First-principles data

vdW-DF2 predicts that P substituting for C (site 1 of 3) in Y4C5 (Pbam) (1 in 20) (remark: doubtful: the cells may differ in a second way, such as a distortion that only some of them made, so their differences needn't come from the stated change) has a N(E) within ~0.4 eV of EF of 0.353 states/eV per atom.

AM05 gives substitutional copper on the rhodium site in Rh2Pd (I4/mmm, #139) (site fraction 1/18) a N(E) within ~0.4 eV of EF of 1.616 states/eV per atom.

vdW-DF2 gives Ti substituting for Mn (site 1 of 2) in Mn3Co4Si (I4/mmm) (1 in 12) a N(E) within ~0.4 eV of EF of 0.600 states/eV per atom, a near-EF spin polarization of 69.84 %, a total spin magnetic moment of the cell of 48.85 Bohr magnetons and a largest local spin magnetic moment μ_spin of 2.936 Bohr magnetons.

PBEsol predicts that substitutional palladium on the nickel site (next to 4 Fe, 4 Ni and 4 Pt) in Fe3CoPtNi3 (P4mm, #99) (site fraction 1/12) has a N(E) within ~0.4 eV of EF of 0.993 states/eV per atom, a near-EF spin polarization of -30.66 %, a total spin magnetic moment of the cell of 46.23 Bohr magnetons and a largest local spin magnetic moment μ_spin of 2.711 Bohr magnetons.